At the SG4 level, ordered Ba0.25Ca0.75Se (No. 123) (remark: without LO-TO splitting) shows a top zone-centre optical mode of 227 cm⁻¹. At the DFT (PBEsol) level, KNa2Au3SbP (No. 160) shows a v_t (polycrystal) of 1.407 km s⁻¹ and an elastic Debye temperature θ_D of 161.7 K. At the DFT (PBEsol) level, MgSc2N (No. 166) shows a (ρλ)_avg over directions of 17.17 10⁻¹⁶ Ω m², an ab-plane ρ × λ of 13.89 10⁻¹⁶ Ω m², a c-axis resistivity scaling figure of merit (ρ_0λ) of 32.50 10⁻¹⁶ Ω m², a Poisson's ratio (Voigt–Reuss–Hill average) of 0.222, a polycrystalline longitudinal elastic wave velocity v_l of 7.012 km s⁻¹ and a v_t (polycrystal) of 4.191 km s⁻¹. According to r2SCAN meta-GGA, ZnWO4 (P2/c) (-2.4% uniaxial strain along [001]) has a d_max from W to its first coordination shell of 2.146 Å and a mean transverse strain ε_trans of 0.915 %. According to RS-DDH, Ga3BP3Sb (No. 38) has a computed direct band gap of 1.429 eV. According to r2SCAN meta-GGA, FeCo4Ni (P3m1) has a lowest q = 0 optical phonon frequency ν_opt (minus sign if imaginary) of -62.29 cm⁻¹. At the HSE06 hybrid DFT level, RbNaTeCl6 (No. 149) (-3.6% strain along [1-100], no Poisson relaxation) shows a computed direct band gap of 3.959 eV. According to PET-OMat-S (machine-learned potential), Sn3As4 (No. 220) has an average volume per atom of 28.1 Å³/atom. At the DFT (PBEsol) level, ordered Cd0.875Hg0.125Se (No. 156) shows a C33 of 81.91 GPa, a C44 of 12.65 GPa, a Poisson's ratio (Voigt–Reuss–Hill average) of 0.369, a polycrystalline longitudinal elastic wave velocity v_l of 3.465 km s⁻¹, a v_t (polycrystal) of 1.577 km s⁻¹ and an elastic Debye temperature θ_D of 173.8 K. At the DFT (PBEsol) level, BeZn3SeTe3 (R3m) shows an elastic Debye temperature θ_D of 244.7 K. According to DFT (PBEsol), hexagonal InFeO3 (P = 3 GPa) (remark: not the ground state; doubtful) has a lowest q = 0 optical phonon frequency ν_opt (minus sign if imaginary) of 82.37 cm⁻¹. At the Stillinger-Weber (force field) level, Cd3HgZn2Te6 (No. 156) (P = 0.5 GPa) (remark: without LO-TO splitting) shows a top zone-centre optical mode of 266 cm⁻¹. According to HSE06+D3(BJ), HfZrSnTe6 (No. 149) has an incompressibility of 39 GPa. At the CHGNet 0.3.0 (machine-learned potential) level, Pd2AgZn (No. 225) (P = 16 GPa) (remark: without LO-TO splitting) shows a top zone-centre optical mode of 194 cm⁻¹. At the vdW-DF2 level, PbSb2O6 (No. 12) (remark: without LO-TO splitting) shows a top zone-centre optical mode of 676 cm⁻¹. At the r2SCANh+SOC level, NaSrZnBi (No. 44) shows an average volume per atom of 29.7 Å³/atom. At the SOGGA11 level, ordered TaMo0.5W1.5 (No. 65) shows an E_form of -0.06 eV atom⁻¹. According to optB88-vdW, Hf2Ir2BiSb (No. 115) has a lowest q = 0 optical phonon frequency ν_opt (minus sign if imaginary) of 80.29 cm⁻¹. At the vdW-DF-cx level, InCdF3 (No. 221) shows a C44 of 14.03 GPa, a Poisson's ratio (Voigt–Reuss–Hill average) of 0.362, a polycrystalline longitudinal elastic wave velocity v_l of 4.418 km s⁻¹, a v_t (polycrystal) of 2.053 km s⁻¹ and an elastic Debye temperature θ_D of 267.5 K. At the BEEF-vdW level, CS14 (R-3m) (remark: without LO-TO splitting) shows a top zone-centre optical mode of 1519 cm⁻¹. At the DFT (PBEsol) level, TaPt3 (Pm-3m) shows an electronic density of states near the Fermi level (within about 0.2 eV) of 1.268 states/eV per atom and a ⟨v_F⟩ of 2.487 10⁵ m/s. At the DFT (PBEsol) level, FrCs3Br4 (No. 65) ((010)-plane biaxial strain: -2.25%, cell clamped out of plane) (remark: without LO-TO splitting) shows a top zone-centre optical mode of 91 cm⁻¹. According to SCAN, Hf4NiSi (No. 97) has an average volume per atom of 17.7 Å³/atom. At the PBEsol+D3(BJ) level, Ba3Zn2O5 (No. 71) (remark: doubtful: it includes the strain energy of another functional's geometry) shows an E_form of -2.18 eV atom⁻¹.